{"formula": "orthorhombic GaB2P3", "sg": "Cmc21, No. 36", "case": "under biaxial strain of +2.4% in the (100) plane, other dimensions fixed", "xc": "GGA-PBE", "average distance from each atom to its closest neighbor [angstrom]": 2.066, "d_min(B–first shell) [angstrom]": 2.008, "longest B bond length in the first coordination shell [angstrom]": 2.167}
{"formula": "cubic rubidium iodide", "sg": "Pm-3m, No. 221", "case": "lattice fixed to that of KI", "xc": "GGA-PBEsol", "average distance from each atom to its closest neighbor [angstrom]": 3.661, "mean bond length between the Rb site and its 8 nearest neighbours [angstrom]": 3.661}
{"formula": "PbZnSSe", "sg": "Pmm2", "case": "on the lattice of PbCdSSe", "xc": "GGA-PBEsol", "average distance from each atom to its closest neighbor [angstrom]": 2.600, "mean bond length between the Zn site and its 4 nearest neighbours [angstrom]": 2.602}
{"formula": "L12 Pd3Sn", "case": "under uniaxial strain of +1% in the [111] direction, other dimensions fixed", "xc": "GGA-PBEsol", "average distance from each atom to its closest neighbor [angstrom]": 2.811, "d_min(Pd–first shell) [angstrom]": 2.811, "longest Pd bond length in the first coordination shell [angstrom]": 2.830}
{"formula": "ZrSnTe4", "case": "two-dimensional (2D) nanosheet, isotropic in-plane strain of +2%", "xc": "GGA-PBE", "average distance from each atom to its closest neighbor [angstrom]": 2.937, "distance between the outermost atomic planes [angstrom]": 3.506, "d_min(Zr–first shell) [angstrom]": 2.922, "longest Zr bond length in the first coordination shell [angstrom]": 2.936}
{"formula": "tetragonal TiCo2Al", "sg": "P4/mmm, No. 123", "case": "under uniaxial strain of -2.4% in the [001] direction, other dimensions fixed", "xc": "GGA-PBEsol", "average distance from each atom to its closest neighbor [angstrom]": 2.483, "d_min(Ti–first shell) [angstrom]": 2.483, "longest Ti bond length in the first coordination shell [angstrom]": 2.931}
{"formula": "rhombohedral molybdenum disulfide", "case": "under biaxial strain of -3% in the (0001) plane, other dimensions fixed", "xc": "PBE+D3(BJ)", "average distance from each atom to its closest neighbor [angstrom]": 2.378, "d_min(S–first shell) [angstrom]": 2.378, "longest S bond length in the first coordination shell [angstrom]": 2.379}
{"formula": "layered perovskite Li2SrTa2O7", "sg": "I4/mmm, No. 139", "case": "under biaxial strain of +2.4% in the (001) plane, other dimensions fixed", "xc": "GGA-PBE", "average distance from each atom to its closest neighbor [angstrom]": 2.073, "d_min(Li–first shell) [angstrom]": 2.135, "longest Li bond length in the first coordination shell [angstrom]": 2.135}
{"formula": "orthorhombic MnGeO4", "sg": "Cmmm, No. 65", "case": "lattice fixed to that of MnSnO4", "xc": "LDA", "average distance from each atom to its closest neighbor [angstrom]": 1.944, "mean bond length between the Ge site and its 6 nearest neighbours [angstrom]": 1.971}
{"formula": "trigonal H2CdO2", "sg": "P-3m1, No. 164", "case": "under uniaxial strain of -1.5% in the [0001] direction, other dimensions fixed", "xc": "PBE+D3(BJ)", "average distance from each atom to its closest neighbor [angstrom]": 1.246, "d_min(Cd–first shell) [angstrom]": 2.328, "longest Cd bond length in the first coordination shell [angstrom]": 2.328}
{"formula": "monoclinic SnGa4Se7", "sg": "Pc, No. 7", "case": "under uniaxial strain of +1% in the [001] direction, other dimensions fixed", "xc": "r²SCAN", "average distance from each atom to its closest neighbor [angstrom]": 2.431, "d_min(Sn–first shell) [angstrom]": 2.776, "longest Sn bond length in the first coordination shell [angstrom]": 3.104}
{"formula": "rhombohedral PbCdTe2", "sg": "R-3m, No. 166", "case": "under biaxial strain of +1% in the (0001) plane, other dimensions fixed", "xc": "GGA-PBE", "average distance from each atom to its closest neighbor [angstrom]": 3.143, "d_min(Pb–first shell) [angstrom]": 3.279, "longest Pb bond length in the first coordination shell [angstrom]": 3.279}
{"formula": "D022 TaAl3", "sg": "I4/mmm", "case": "+2% uniaxial strain along [110], other dimensions held", "xc": "GGA-PBEsol", "average distance from each atom to its closest neighbor [angstrom]": 2.707, "d_min(Al–first shell) [angstrom]": 2.707, "longest Al bond length in the first coordination shell [angstrom]": 2.874}
{"formula": "monoclinic ordered LaCl1.5Br1.5", "sg": "Pm, No. 6", "case": "+3.6% shear, axes [010] and [001]", "xc": "GGA-PBEsol", "average distance from each atom to its closest neighbor [angstrom]": 2.941, "d_min(Br–first shell) [angstrom]": 3.020, "longest Br bond length in the first coordination shell [angstrom]": 3.693}
{"formula": "cubic perovskite PbSnO3", "sg": "Pm-3m", "case": "on the lattice of BaSnO3", "xc": "r²SCAN", "average distance from each atom to its closest neighbor [angstrom]": 2.239, "mean bond length between the Pb site and its 12 nearest neighbours [angstrom]": 2.924}
{"formula": "cubic Pt2BeSi", "sg": "Fm-3m, No. 225", "case": "lattice fixed to that of Pt2BeGa", "xc": "GGA-PBEsol", "average distance from each atom to its closest neighbor [angstrom]": 2.573, "mean bond length between the Si site and its 8 nearest neighbours [angstrom]": 2.573}
{"formula": "orthorhombic Ti2V4TaNbSi8", "sg": "Amm2, No. 38", "case": "under uniaxial strain of -2.4% in the [100] direction, other dimensions fixed", "xc": "GGA-PBEsol", "average distance from each atom to its closest neighbor [angstrom]": 2.523, "d_min(Ta–first shell) [angstrom]": 2.593, "longest Ta bond length in the first coordination shell [angstrom]": 2.997}
{"formula": "rhombohedral zinc germanium nitride", "sg": "R-3m, No. 166", "case": "under biaxial strain of +1.5% in the (10-10) plane, other dimensions fixed", "xc": "GGA-PBEsol", "average distance from each atom to its closest neighbor [angstrom]": 2.083, "d_min(N–first shell) [angstrom]": 2.031, "longest N bond length in the first coordination shell [angstrom]": 2.244}
{"formula": "trigonal AuGaO2", "sg": "P3m1, No. 156", "case": "lattice fixed to that of AuAlO2", "xc": "PBE+D3(BJ)", "average distance from each atom to its closest neighbor [angstrom]": 1.943, "mean bond length between the Ga site and its 4 nearest neighbours [angstrom]": 1.878}
{"formula": "monoclinic ordered Cd0.25Zn0.75O", "sg": "Pm, No. 6", "case": "lattice fixed to that of MgZn3O4", "xc": "GGA-PBE", "average distance from each atom to its closest neighbor [angstrom]": 1.964, "mean bond length between the Cd site and its 4 nearest neighbours [angstrom]": 2.140}
{"formula": "Ge4Te3S", "case": "sheet, +0.8% biaxial strain in its plane", "xc": "GGA-PBE", "average distance from each atom to its closest neighbor [angstrom]": 2.582, "distance between the outermost atomic planes [angstrom]": 3.051, "d_min(Ge–first shell) [angstrom]": 2.405, "longest Ge bond length in the first coordination shell [angstrom]": 3.211}
{"formula": "orthorhombic V2RuCoSi2", "sg": "Pmn21, No. 31", "case": "+2.4% shear, axes [010] and [001]", "xc": "GGA-PBE", "average distance from each atom to its closest neighbor [angstrom]": 2.381, "d_min(V–first shell) [angstrom]": 2.528, "longest V bond length in the first coordination shell [angstrom]": 2.906}
{"formula": "trigonal Cr2WMoN4", "sg": "P3m1, No. 156", "case": "under biaxial strain of -3.6% in the (0001) plane, other dimensions fixed", "xc": "GGA-PBEsol", "remark": "doubtful", "average distance from each atom to its closest neighbor [angstrom]": 2.021, "d_min(Mo–first shell) [angstrom]": 2.116, "longest Mo bond length in the first coordination shell [angstrom]": 2.160}
{"formula": "tetragonal CsKBrI", "sg": "P4mm, No. 99", "case": "under biaxial strain of +2% in the (100) plane, other dimensions fixed", "xc": "GGA-PBEsol", "average distance from each atom to its closest neighbor [angstrom]": 3.421, "d_min(Cs–first shell) [angstrom]": 3.581, "longest Cs bond length in the first coordination shell [angstrom]": 3.819}